{"formula": "C10H4I2N4S4", "sg": "P21/c", "xc": "r2SCAN+D3(BJ)", "remark": "doubtful: it relaxed to a cell whose proportions differ from the given one's by over 8%", "electron effective mass [electron masses]": 1.36}
{"formula": "NaBaAgSnS4", "sg": "I-4", "xc": "PBEsol", "electron effective mass [electron masses]": 0.29}
{"formula": "C3H3BrN2O3", "sg": "P21/m", "xc": "LDA", "electron effective mass [electron masses]": 5.11}
{"formula": "Al7PAs4Sb2", "sg": "R3m", "xc": "r2SCAN", "electron effective mass [electron masses]": 0.35}
{"formula": "C10H15N3O8", "sg": "P1", "xc": "HSE06+D3", "remark": "doubtful", "electron effective mass [electron masses]": 5.76}
{"formula": "AlN", "sg": "Fm-3m", "case": "-1.5% uniaxial strain along [001]", "xc": "PBEsol", "electron effective mass [electron masses]": 0.40}
{"formula": "wurtzite MgSe", "xc": "r2SCAN", "electron effective mass [electron masses]": 0.22}
{"formula": "Sn3O4 (tin oxide)", "sg": "P21/c", "case": "+0.75% [001] uniaxial strain", "xc": "AK13", "electron effective mass [electron masses]": 0.65}
{"formula": "Au2CdGeS4", "sg": "Pmn21", "case": "-1.6% (100) biaxial strain", "xc": "r2SCAN", "electron effective mass [electron masses]": 0.56}
{"formula": "Fr3HBr2", "sg": "P-3m1", "xc": "r2SCAN+SOC", "electron effective mass [electron masses]": 0.44}
{"formula": "CaPb3Ge2O8", "sg": "C2", "xc": "PBEsol", "electron effective mass [electron masses]": 1.26}
{"formula": "SnH3Cl", "sg": "Cmc21", "xc": "rVV10", "electron effective mass [electron masses]": 0.44}
{"formula": "hexachlorobenzene (C6Cl6)", "xc": "r2SCAN+D3(BJ)", "electron effective mass [electron masses]": 0.87}
{"formula": "C14H8N2Se3", "sg": "Pca21", "case": "at 2 GPa", "xc": "LDA", "electron effective mass [electron masses]": 2.63}
{"formula": "intermetallic LiTiPtGa", "sg": "F-43m", "xc": "PBEsol", "electron effective mass [electron masses]": 0.75}
{"formula": "BTe3O3F15", "sg": "P63/m", "case": "+3% biaxial strain in the (0001) plane", "xc": "r2SCAN+D3(BJ)", "electron effective mass [electron masses]": 1.21}